Formula	Space group	Method	E_form [eV per atom]
Cu2AgAu2Al2	C2/m	r2SCAN	-0.20
CoH6KZn	P312	r2SCAN	-0.16
VNiPd2As2	Pmc21	r2SCAN	-0.41
CHCuN7	P2_12_12_1	r2SCAN+rVV10	0.35
Ag5Br2S4Sb	Amm2	r2SCAN	-0.27
As2LiPu	Pm	r2SCAN	-1.01
LuPu2O6	Immm	r2SCAN	-3.50
CaHfWO6	P-31c	r2SCAN	-3.08
InNiRhTi	F-43m	r2SCAN	-0.53
AlBi3Te6	Cmc2_1	r2SCAN+rVV10	-0.23
Ba2LaO6Pa	P2_1/c	r2SCAN	-3.57
AuMgSr	P4/nmm	r2SCAN	-0.63
La2NiO6Sn	R-3	r2SCAN+U	-2.77
CrFe3Sb4	P-3m1	r2SCAN	0.06
MoPd4V	Pmmm	r2SCAN	-0.20
AsCuO4	I-4	r2SCAN	-0.90
GeKO5Pu	C2/c	r2SCAN+U	-2.45
BaCaRu2Si2	P4mm	r2SCAN	-0.65
S5Tl3	P-1	r2SCAN+rVV10	-0.21
As3La2PRh4	P-4m2	r2SCAN	-1.11
InRu4Y5	P4/mmm	r2SCAN	-0.39
HfPd5Zn	P4/mmm	r2SCAN	-0.62
CsF6InNp	P312	r2SCAN+U	-3.24
NbCo4Ga3	R-3m	r2SCAN	-0.22
GeRh2Ti	I4/mmm	r2SCAN	-0.83
F12Na3Pd5	C2/m	r2SCAN	-1.81
H4LiN2O6RbS2	P-1	r2SCAN	-1.24
AgGeSi2Sr2	Fmmm	r2SCAN	-0.55
AlCaF6In	P312	r2SCAN	-3.47
Pt19Sr5	R-3m	r2SCAN	-0.69
CeO7Si2Yb	C2	r2SCAN+U	-3.48
CsEu(CO3)2	C2/c	r2SCAN	-2.13